Computed values

[r2SCAN meta-GGA] β-Ga2O3 (C2/m), Be on Ga's site next to Cl on O's site, in its lowest form at each charge (remark: the spin is unsure; one charge would lose its carrier to a band; not checked against measurements): (+2/+1) defect level above the top of the valence band = -0.85 eV, pressure derivative of the (+2/+1) level position above the valence-band maximum = 0 meV/GPa, linear pressure coefficient of E_CBM − ε(+2/+1) = 45 meV/GPa
[HSE06 on r2SCAN geometries] Ga-Zn-O in the amorphous phase (Ga:Zn at. ratio 5:1), O atom (bonded to 3 Ga at 1.82 to 1.99 Å), pristine structure from quench run 4 (remark: such values missed their lab check; a learned potential made the glass): ¹⁷O quadrupole coupling C_Q (eQV_zz/h) = 5.15 MHz
[r2SCAN + one-dimensional multiphonon theory with HSE06 coupling] cadmium telluride, Re_Cd, spin-polarized, total moment 4 μB at charge state +1 and 5 μB at charge state 0, not the lowest-energy structure but a metastable one at charge state +1 (remark: from an extrapolated curve; such values missed their lab check badly, and real capture can be far faster): hole-capture cross section of the 0 charge state at 300 K, direct multiphonon process = 6.9e-16 cm²
[r2SCAN meta-GGA] zinc-blende Si0.5Ge0.5 (F-43m, #216), O_i-B_Ge associate, an ordered alloy, charge -1, Cs symmetry, local vibrational mode: the 7th highest of 11, mostly of atoms other than the defect's O and B: kinetic energy fraction of the mode localized on a Si neighbor at 1.59 Å from the defect O = 0.46, normalised kinetic energy distribution (KED) weight of the Si atom contributing more to the mode out of 2 nearby = 0.09, normalised kinetic energy distribution (KED) weight of the Ge atom contributing more to the mode out of 2 nearby = 0.06, normalised kinetic energy distribution (KED) weight of the Si atom contributing less to the mode out of 2 nearby = 0.03, normalised kinetic energy distribution (KED) weight of the Ge atom contributing less to the mode out of 2 nearby = 0.03
[r2SCAN+rVV10] trisilylamine adsorbed on bare Pd(111), coverage 0.95 per nm², reacted: split into Si3NH6 (on Pd) and 3 × H (on Pd), 3 Si-H bonds opened: shortest adsorbate–surface Si–Pd distance = 2.30 angstrom, shortest adsorbate–surface N–Pd distance = 2.30 angstrom, shortest adsorbate–surface H–Pd distance = 1.74 angstrom
[PW6B95-D3(BJ)//ωB97X-D3(BJ)] pre-reactive complex for the protonolysis reaction Hf(CH3O)2Cl2 + CH3OH → Hf(CH3O)3Cl + HCl in the gas phase, singlet spin state (remark: not checked against measurements): relative enthalpy ΔH at 298 K (isolated reactants taken as zero) = -64.8 kJ/mol
[BEEF-vdW on rev-vdW-DF2 geometries] bare (0001)-oriented cobalt surface, ordered monolayer of the alcohol C10H5F17O (R-OH → RO* + ½ H2, R = 1H,1H,2H,2H-perfluorodecyl), 2.72 × 10¹⁴ molecules/cm², 1 per cell (remark: not checked against measurements): reaction energy per molecule relative to the uncoated surface and gas-phase molecules (negative = favorable) = -1.20 eV, substrate work function before coating = 5.14 eV
[PBEsol on HSE06 geometries] monoclinic HfO2 (P21/c), In on Hf's site next to interstitial Cu, charge +1, spin 1/2, about C1 symmetry, nucleus: In with 7 O at 2.11 to 2.38 Å and 1 Cu at 2.51 Å, part of the defect, 2.51 Å from the atom with the most spin (remark: the isotropic part lacks core polarization): isotropic hyperfine coupling constant a_iso for ¹¹⁵In = -24.0 MHz, anisotropic ¹¹⁵In hyperfine interaction constant b (A∥ = a + 2b) = -0.44 MHz